Relaxed structures from a DFT study of interstitial B at the 90° Shockley partial in C (Fd-3m)

They can include metastable forms and reference structures, such as a clean host or a free molecule. Learned potentials proposed many of the starting structures, and made any amorphous part.

The host after the guest has left (C576), relaxed in r2SCAN:
576
Lattice="12.3639 -12.4029 0.0097 13.8274 12.4029 -0.0127 0 0 10.0687" pbc="T T T"
C 12.925 -10.568 0.018
C 14.336 -10.04 0.017
C 9.927 -8.504 0.011
C 14.277 -8.499 0.011
C 11.372 -7.984 0.011
C 15.699 -7.972 0.006
C 15.681 -6.451 0.003
C 6.929 -6.45 0.01
C 11.345 -6.433 0.009
C 12.8 -5.926 0.008
C 12.817 -4.382 0.007
C 14.279 -3.882 0.004
C 5.402 -3.847 0.004
C 9.9 -3.837 0.005
C 22.799 -2.385 -0.001
C 9.961 -2.285 0.008
C 14.346 -2.338 0.003
C 2.355 -1.815 0.017
C 11.478 -1.789 0.007
C 24.072 -0.273 -0.002
C 2.192 -0.248 0.035
C 11.633 -0.244 0.018
C 0.703 0.265 0.02
C 4.98 0.314 0.046
C 13.121 0.257 0.007
C 17.76 1.707 0.01
C 13.264 1.803 0.008
C 22.405 1.808 0.002
C 4.835 1.887 0.005
C 9.002 1.928 0.015
C 19.334 2.249 0.023
C 14.76 2.306 0.008
C 23.83 2.35 0
C 10.436 2.377 0.004
C 19.295 3.824 0.014
C 10.49 3.901 0
C 14.828 3.853 0.005
C 11.938 4.396 0
C 16.316 4.355 0.008
C 20.779 4.375 0.005
C 11.955 5.93 -0.002
C 16.325 5.916 0.004
C 13.401 6.442 -0.001
C 17.794 6.441 0.005
C 13.378 7.986 -0.003
C 17.768 8.008 -0.001
C 10.489 8.477 -0.008
C 14.817 8.506 -0.002
C 14.75 10.053 -0.001
C 11.838 10.557 -0.009
C 8.779 0.446 0.172
C 7.276 0.456 0.841
C 20.462 0.204 0.983
C 6.949 1.941 1.136
C 17.837 -6.453 1.247
C 7.664 -3.809 1.234
C 20.695 -2.5 1.227
C 7.675 -2.231 1.203
C 22.06 -1.88 1.242
C 9.265 -1.738 1.249
C 21.899 -0.304 1.202
C 15.302 0.227 1.248
C 20.164 1.729 1.238
C 8.33 2.473 1.245
C 5.481 4.449 1.226
C 10.759 -10.574 1.274
C 12.181 -10.047 1.276
C 12.113 -8.501 1.272
C 16.425 -8.478 1.259
C 9.174 -7.992 1.271
C 13.546 -7.985 1.27
C 9.145 -6.43 1.266
C 13.523 -6.446 1.267
C 19.281 -5.971 1.254
C 6.186 -5.933 1.27
C 10.611 -5.914 1.268
C 14.963 -5.94 1.263
C 19.281 -4.477 1.256
C 10.622 -4.359 1.267
C 14.977 -4.413 1.263
C 6.172 -4.344 1.26
C 20.723 -3.996 1.256
C 12.103 -3.859 1.267
C 16.417 -3.931 1.258
C 16.46 -2.412 1.255
C 3.126 -2.322 1.276
C 12.171 -2.314 1.268
C 17.876 -1.985 1.26
C 4.587 -1.762 1.283
C 13.658 -1.814 1.264
C 18.113 -0.505 1.335
C 13.801 -0.269 1.258
C 4.435 -0.202 1.343
C 9.519 -0.189 1.311
C 2.89 0.29 1.306
C 10.977 0.283 1.283
C 24.739 0.258 1.261
C 11.108 1.832 1.268
C 15.466 1.771 1.257
C 2.713 1.852 1.269
C 12.574 2.328 1.265
C 17.014 2.253 1.261
C 21.615 2.319 1.259
C 4.101 2.398 1.258
C 17.054 3.82 1.262
C 12.643 3.871 1.261
C 21.543 3.869 1.261
C 8.35 3.957 1.252
C 18.551 4.33 1.271
C 9.788 4.425 1.256
C 14.111 4.376 1.261
C 9.8 5.936 1.256
C 14.128 5.924 1.258
C 18.543 5.921 1.264
C 11.234 6.446 1.255
C 15.59 6.437 1.259
C 11.215 7.978 1.252
C 15.564 7.993 1.258
C 12.641 8.5 1.254
C 17.019 8.526 1.258
C 12.577 10.044 1.251
C 13.994 10.571 1.255
C 13.85 12.142 1.26
C 19.558 -0.52 1.914
C 7.373 -0.159 2.316
C 19.94 -1.973 2.391
C 6.208 2.466 2.433
C 12.929 -10.567 2.535
C 14.339 -10.037 2.536
C 9.925 -8.506 2.532
C 14.278 -8.498 2.529
C 11.371 -7.985 2.531
C 15.701 -7.975 2.523
C 6.928 -6.455 2.528
C 15.683 -6.453 2.521
C 11.345 -6.435 2.528
C 17.119 -5.953 2.513
C 8.4 -5.913 2.522
C 12.8 -5.926 2.526
C 12.817 -4.383 2.525
C 17.125 -4.448 2.516
C 8.399 -4.333 2.512
C 18.563 -3.985 2.518
C 14.277 -3.884 2.523
C 5.433 -3.817 2.523
C 9.894 -3.831 2.526
C 18.563 -2.51 2.502
C 22.794 -2.374 2.508
C 9.945 -2.275 2.531
C 14.343 -2.342 2.524
C 5.389 -2.22 2.515
C 15.801 -1.858 2.518
C 2.347 -1.817 2.529
C 11.472 -1.785 2.532
C 7.021 -1.697 2.45
C 15.93 -0.307 2.512
C 24.047 -0.272 2.509
C 2.187 -0.247 2.541
C 11.626 -0.243 2.546
C 17.379 0.138 2.507
C 22.537 0.244 2.494
C 0.71 0.266 2.527
C 13.123 0.258 2.532
C 17.693 1.692 2.519
C 13.266 1.803 2.522
C 22.378 1.808 2.521
C 4.81 1.938 2.525
C 8.97 1.877 2.514
C 19.348 2.16 2.544
C 14.762 2.304 2.518
C 23.821 2.345 2.522
C 10.421 2.354 2.522
C 19.302 3.791 2.529
C 10.482 3.892 2.516
C 14.83 3.853 2.517
C 6.204 3.961 2.468
C 11.934 4.391 2.517
C 16.32 4.353 2.517
C 20.781 4.363 2.523
C 7.634 4.451 2.503
C 11.952 5.928 2.514
C 16.329 5.919 2.516
C 7.638 5.95 2.51
C 9.078 6.442 2.516
C 13.399 6.44 2.515
C 17.803 6.445 2.518
C 9.068 7.954 2.514
C 13.376 7.984 2.512
C 17.779 8.024 2.514
C 10.484 8.488 2.507
C 14.815 8.504 2.514
C 14.746 10.052 2.513
C 11.833 10.562 2.503
C 8.826 0.318 2.552
C 5.029 0.442 2.697
C 19.4 -0.143 3.314
C 6.522 0.451 3.376
C 18.046 -0.425 3.735
C 6.852 1.93 3.668
C 5.487 4.45 3.748
C 10.753 -10.578 3.793
C 12.179 -10.049 3.794
C 12.112 -8.502 3.79
C 16.425 -8.469 3.786
C 9.173 -7.991 3.792
C 13.546 -7.984 3.788
C 9.145 -6.431 3.784
C 13.524 -6.444 3.785
C 17.843 -6.445 3.768
C 19.286 -5.951 3.777
C 6.184 -5.937 3.785
C 10.611 -5.915 3.785
C 14.967 -5.935 3.782
C 10.623 -4.361 3.784
C 14.983 -4.405 3.782
C 19.284 -4.446 3.78
C 6.17 -4.349 3.779
C 12.104 -3.86 3.784
C 16.429 -3.917 3.778
C 20.703 -3.919 3.771
C 7.659 -3.811 3.77
C 16.481 -2.394 3.78
C 20.682 -2.374 3.762
C 3.116 -2.332 3.781
C 12.174 -2.315 3.786
C 7.666 -2.228 3.752
C 17.916 -1.941 3.776
C 22.069 -1.862 3.759
C 4.555 -1.763 3.779
C 13.659 -1.813 3.783
C 9.226 -1.739 3.809
C 13.799 -0.266 3.787
C 21.927 -0.297 3.762
C 4.286 -0.194 3.841
C 15.281 0.231 3.779
C 2.84 0.285 3.809
C 10.928 0.289 3.817
C 24.743 0.255 3.769
C 11.099 1.832 3.786
C 15.454 1.777 3.777
C 2.709 1.856 3.788
C 12.573 2.327 3.78
C 16.988 2.267 3.772
C 21.619 2.331 3.806
C 4.102 2.415 3.786
C 8.295 2.393 3.755
C 17.044 3.826 3.774
C 8.332 3.922 3.761
C 12.642 3.871 3.776
C 21.545 3.873 3.787
C 18.543 4.328 3.781
C 9.778 4.41 3.771
C 14.111 4.375 3.775
C 9.792 5.933 3.77
C 14.128 5.923 3.773
C 18.541 5.919 3.775
C 11.232 6.442 3.768
C 15.589 6.435 3.774
C 11.213 7.973 3.765
C 15.563 7.99 3.772
C 12.64 8.498 3.768
C 17.015 8.521 3.772
C 12.578 10.042 3.765
C 13.996 10.57 3.77
C 13.859 12.141 3.77
C 9.373 -0.194 3.857
C 20.181 1.771 3.887
C 20.49 0.244 4.124
C 6.429 -0.179 4.83
C 14.28 -8.495 5.047
C 11.368 -7.987 5.05
C 15.703 -7.965 5.041
C 6.924 -6.456 5.048
C 11.343 -6.436 5.045
C 15.688 -6.44 5.039
C 8.398 -5.919 5.039
C 12.8 -5.925 5.044
C 17.129 -5.935 5.03
C 12.818 -4.381 5.043
C 17.144 -4.416 5.035
C 8.402 -4.344 5.028
C 14.281 -3.878 5.041
C 18.591 -3.927 5.042
C 5.401 -3.848 5.037
C 9.898 -3.839 5.04
C 22.806 -2.406 5.024
C 5.34 -2.293 5.028
C 9.96 -2.286 5.043
C 14.349 -2.335 5.041
C 11.477 -1.789 5.042
C 15.817 -1.843 5.037
C 6.796 -1.724 4.962
C 15.967 -0.294 5.032
C 24.08 -0.28 5.024
C 17.482 0.186 5.018
C 22.633 0.203 5.004
C 13.116 0.258 5.042
C 17.693 1.734 5.023
C 13.262 1.804 5.04
C 4.836 1.889 5.04
C 9.003 1.928 5.049
C 14.756 2.308 5.037
C 23.819 2.339 5.049
C 6.21 2.447 4.965
C 10.437 2.377 5.037
C 10.49 3.903 5.032
C 14.826 3.854 5.036
C 6.201 3.952 4.996
C 7.634 4.442 5.015
C 11.938 4.397 5.033
C 16.313 4.355 5.036
C 20.765 4.363 5.043
C 7.638 5.946 5.02
C 11.955 5.932 5.03
C 16.324 5.916 5.034
C 9.074 6.448 5.024
C 13.401 6.441 5.031
C 17.794 6.438 5.034
C 9.062 7.97 5.027
C 13.378 7.985 5.029
C 17.768 8.006 5.03
C 10.49 8.477 5.018
C 14.817 8.505 5.031
C 14.749 10.052 5.032
C 11.841 10.551 5.021
C 12.927 -10.568 5.055
C 14.338 -10.038 5.053
C 9.919 -8.513 5.052
C 18.625 -2.395 5.054
C 20.062 -1.901 5.114
C 2.355 -1.816 5.051
C 2.193 -0.248 5.071
C 11.631 -0.244 5.053
C 0.705 0.265 5.057
C 4.981 0.315 5.081
C 22.384 1.779 5.055
C 19.269 2.246 5.076
C 19.273 3.82 5.053
C 8.78 0.446 5.206
C 20.422 -0.422 5.514
C 7.276 0.456 5.875
C 7.674 -2.231 6.237
C 21.893 -0.434 6.161
C 6.95 1.941 6.17
C 10.753 -10.581 6.312
C 12.179 -10.05 6.311
C 12.112 -8.503 6.306
C 16.427 -8.475 6.293
C 9.154 -8.018 6.307
C 13.547 -7.983 6.304
C 9.133 -6.443 6.301
C 13.526 -6.442 6.301
C 17.842 -6.446 6.281
C 19.284 -5.961 6.287
C 6.182 -5.933 6.304
C 10.605 -5.922 6.303
C 14.97 -5.93 6.297
C 19.287 -4.461 6.295
C 10.619 -4.362 6.301
C 14.989 -4.397 6.297
C 6.17 -4.344 6.294
C 20.714 -3.964 6.321
C 12.102 -3.86 6.302
C 16.439 -3.902 6.294
C 7.663 -3.81 6.268
C 16.497 -2.365 6.296
C 3.126 -2.323 6.309
C 12.169 -2.314 6.303
C 17.946 -1.887 6.303
C 22.107 -1.936 6.294
C 4.587 -1.763 6.317
C 13.657 -1.811 6.3
C 9.265 -1.738 6.284
C 13.794 -0.265 6.301
C 18.085 -0.327 6.297
C 9.519 -0.189 6.346
C 15.283 0.235 6.293
C 24.728 0.25 6.296
C 2.89 0.29 6.34
C 10.978 0.283 6.319
C 11.109 1.832 6.302
C 15.453 1.78 6.297
C 2.714 1.852 6.304
C 21.544 2.232 6.313
C 12.575 2.329 6.3
C 16.985 2.275 6.3
C 4.103 2.399 6.292
C 8.331 2.473 6.278
C 17.039 3.833 6.3
C 21.501 3.829 6.3
C 12.643 3.872 6.295
C 8.35 3.957 6.284
C 18.534 4.345 6.309
C 9.788 4.427 6.286
C 14.111 4.377 6.295
C 5.483 4.453 6.26
C 9.799 5.94 6.285
C 14.128 5.924 6.292
C 18.536 5.926 6.298
C 11.235 6.446 6.287
C 15.589 6.437 6.293
C 11.216 7.974 6.286
C 15.564 7.992 6.291
C 12.641 8.497 6.287
C 17.019 8.525 6.292
C 12.578 10.038 6.286
C 13.993 10.568 6.29
C 13.846 12.138 6.296
C 20.709 -2.466 6.352
C 4.435 -0.202 6.378
C 19.906 1.71 6.38
C 19.541 0.169 6.539
C 7.373 -0.159 7.35
C 17.121 -5.949 7.544
C 17.131 -4.44 7.548
C 8.397 -4.334 7.546
C 18.569 -3.975 7.546
C 5.388 -2.22 7.549
C 7.021 -1.697 7.484
C 24.021 -0.288 7.538
C 17.406 0.177 7.54
C 22.471 0.207 7.519
C 22.344 1.772 7.547
C 8.971 1.877 7.547
C 23.804 2.328 7.549
C 6.208 2.464 7.465
C 10.483 3.891 7.548
C 6.204 3.959 7.5
C 7.635 4.447 7.534
C 7.639 5.944 7.54
C 11.953 5.927 7.548
C 9.082 6.429 7.545
C 13.4 6.439 7.55
C 13.377 7.983 7.548
C 17.778 8.026 7.549
C 14.815 8.503 7.549
C 14.746 10.05 7.548
C 11.837 10.552 7.546
C 12.928 -10.568 7.568
C 14.339 -10.038 7.569
C 9.913 -8.52 7.563
C 14.279 -8.497 7.562
C 11.365 -7.992 7.562
C 15.702 -7.974 7.556
C 6.923 -6.456 7.562
C 11.341 -6.439 7.56
C 15.685 -6.45 7.553
C 8.396 -5.916 7.555
C 12.799 -5.927 7.559
C 12.817 -4.382 7.558
C 14.28 -3.879 7.555
C 5.432 -3.816 7.558
C 9.892 -3.833 7.56
C 18.584 -2.489 7.559
C 22.809 -2.396 7.562
C 9.944 -2.275 7.565
C 14.347 -2.336 7.555
C 2.347 -1.818 7.564
C 11.471 -1.785 7.567
C 15.809 -1.844 7.552
C 15.946 -0.293 7.553
C 2.186 -0.248 7.575
C 11.626 -0.243 7.584
C 0.706 0.264 7.561
C 8.826 0.318 7.586
C 13.124 0.26 7.573
C 17.669 1.733 7.585
C 13.266 1.804 7.562
C 4.81 1.937 7.558
C 19.26 2.248 7.618
C 14.762 2.307 7.561
C 10.422 2.354 7.555
C 19.27 3.824 7.585
C 14.828 3.855 7.557
C 11.935 4.391 7.551
C 16.315 4.358 7.559
C 20.763 4.36 7.56
C 16.326 5.921 7.555
C 17.799 6.45 7.555
C 9.075 7.932 7.551
C 10.491 8.473 7.551
C 19.964 -1.951 7.655
C 5.029 0.441 7.731
C 19.628 -0.462 8.028
C 6.522 0.45 8.409
C 18.152 -0.476 8.678
C 6.852 1.929 8.702
C 10.75 -10.58 8.819
C 12.177 -10.051 8.822
C 12.111 -8.504 8.821
C 16.423 -8.473 8.819
C 9.169 -7.996 8.82
C 13.545 -7.986 8.82
C 17.84 -6.454 8.799
C 9.143 -6.433 8.815
C 13.523 -6.446 8.817
C 19.282 -5.968 8.806
C 6.183 -5.932 8.82
C 10.61 -5.916 8.817
C 14.965 -5.938 8.813
C 19.282 -4.473 8.808
C 10.622 -4.361 8.816
C 14.981 -4.408 8.812
C 6.17 -4.347 8.813
C 20.722 -3.991 8.813
C 12.104 -3.86 8.816
C 16.424 -3.923 8.807
C 7.659 -3.81 8.804
C 20.693 -2.484 8.836
C 16.473 -2.397 8.807
C 3.116 -2.332 8.816
C 12.174 -2.315 8.819
C 7.667 -2.227 8.785
C 17.901 -1.962 8.792
C 22.061 -1.883 8.821
C 4.555 -1.763 8.813
C 13.661 -1.812 8.816
C 9.226 -1.738 8.843
C 13.81 -0.267 8.827
C 21.896 -0.307 8.844
C 15.309 0.232 8.824
C 2.839 0.284 8.842
C 24.724 0.253 8.802
C 11.099 1.832 8.821
C 15.463 1.777 8.828
C 2.709 1.855 8.821
C 12.573 2.327 8.817
C 16.993 2.266 8.834
C 21.602 2.314 8.822
C 4.101 2.413 8.819
C 8.295 2.391 8.789
C 17.044 3.831 8.825
C 8.333 3.918 8.794
C 12.642 3.871 8.813
C 21.537 3.867 8.814
C 5.484 4.444 8.779
C 9.78 4.404 8.803
C 14.111 4.376 8.814
C 18.538 4.352 8.828
C 9.796 5.92 8.803
C 14.128 5.923 8.81
C 18.537 5.929 8.817
C 11.234 6.437 8.807
C 15.588 6.436 8.811
C 11.217 7.969 8.806
C 15.562 7.99 8.808
C 12.642 8.496 8.806
C 17.014 8.522 8.808
C 12.58 10.042 8.805
C 13.997 10.569 8.807
C 13.851 12.139 8.802
C 4.286 -0.195 8.875
C 9.373 -0.193 8.891
C 10.928 0.289 8.853
C 20.144 1.748 8.873
C 20.466 0.214 9.059
C 6.429 -0.18 9.864
C 6.796 -1.724 9.996
C 6.209 2.445 9.999
C 6.199 3.948 10.03
C 7.633 4.436 10.05
C 17.118 -5.954 10.062
C 8.402 -5.914 10.072
C 17.123 -4.447 10.065
C 8.404 -4.342 10.061
C 18.56 -3.983 10.065
C 18.578 -2.471 10.063
C 5.341 -2.292 10.063
C 19.993 -2.134 10.067
C 15.814 -1.856 10.067
C 16.018 -0.314 10.064
C 17.642 0.144 10.056
C 22.624 0.232 10.057
C 7.638 5.936 10.053
C 9.083 6.423 10.059
C 9.075 7.925 10.059
